When Mg2GaAl2InO8 [Cm] is calculated with LDA (remark: doubtful: it includes the strain energy of another functional's geometry), the energy of mixing from Mg2GaAl3O8 and Mg2GaIn3O8 in the R3m structure is 37.59 meV/atom.